crystal & symmetry & case & measured & method & calculated band-gap energy [eV] \\
\hline
Cu2PdZn4 & I4/mmm & at the lattice parameters of Ir2PdZn4 & - & HSE06 & 0.00 \\
MoBr6 & R-3 & at a pressure of 4 GPa & - & MGGAC & 0.25 \\
Cd2SrO3 & P-3m1 & - & - & mBEEF & 1.44 \\
CuCdInS3 & Cm & - & - & HSE06 & 1.13 \\
ZrNbCGe & P-3m1 & - & - & r2SCAN+D3(BJ)-ATM & 0.00 \\
PdNiSi2 & Cm & - & - & optB88-vdW & 0.00 \\
ZrSn2C3 & Imm2 & - & - & evGW@r2SCAN & 1.57 \\
CaSnSe2 & R-3m & at the lattice parameters of SrSnSe2 & - & HSE12 & 1.74 \\
HfRh2Zn & Fm-3m & - & - & HISS & 0.00 \\
ordered GaAs0.25P0.75 & I-42m & - & GaAs0.25P0.75 (alloy, F-43m): band gap 2.12 eV (300 K, indirect, single-crystal epitaxial film, optical measurement) & B3PW91 & 2.50 \\
MgBe2ZnSeS3 & Cm & - & - & r2SCAN & 3.09 \\
Sc2O3 & Pbcn & at the lattice parameters of In2O3 & unstrained Sc2O3 (Ia-3): band gap 5.7 eV & HSE06 & 5.25 \\